Computed values

Sr3Au4Sb2 (C2/m), (001)-oriented surface, outermost layer Au, subsurface Sr and Sb; r2SCAN+rVV10; Au surface-atom displacement along the outward normal, referenced to the slab center: -0.27 Å
Ca2Ga2O5 (Ima2), (010) surface, ending in half a plane of O over O, from the bulk band edges; HSE; conduction band minimum below the vacuum level: 3.36 eV